DFT results

r²SCAN+rVV10 gives Ba(N3)Cl [P21/m] a K_0 of 42 GPa.
r²SCAN+rVV10 predicts that RbTlHg2Br6 [P2_1/m] has a K_0 of 18 GPa.